mBEEF gives NpPd₂Ge₂ [No. 139] a calculated band gap of 0.00 eV.
r2SCAN+rVV10 predicts that a (110)-oriented surface of TiTaNiAu [No. 99] (4.5 Å thin film) has a calculated band gap of 0.00 eV.
B1WC gives AsSe₂ [No. 12] a calculated band gap of 1.18 eV.
PBEsol gives a (100)-oriented surface of BaAgBiS₃ [No. 11] (8.2 Å thin film) a calculated band gap of 0.30 eV.
HSEsol predicts that a nanosheet of Sn₂Ge₂S₃Se₅ [No. 6] (3 ML) has a calculated band gap of 0.98 eV.
r2SCAN+SOC predicts that a (100)-oriented surface of HfZrCN [No. 119] (11.5 Å thin film) has a calculated band gap of 0.00 eV.
vdW-DF3-opt1 predicts that Zr₂TaSe₅Te [No. 8] has a calculated band gap of 0.00 eV.
HISS+SOC predicts that Pb₆STe₅ [No. 164] has a calculated band gap of 0.21 eV.
r2SCAN+SOC predicts that a (001)-oriented surface of Zr₄TiC₅ [No. 139] (11.5 Å thin film) has a calculated band gap of 0.00 eV.
HSEsol gives Zn2SnSe3S [Cm] a calculated band gap of 1.50 eV.
PBEsol predicts that c-zirconium(IV) nitride has a calculated band gap of 0.75 eV. As measured, it has a band gap of 1.6 eV (cubic Th3P4 type, direct; spectroscopy combined with theory, soft X-ray spectroscopy).
HISS gives a nanosheet of AuAsTe [No. 29] (2 ML) a calculated band gap of 1.04 eV.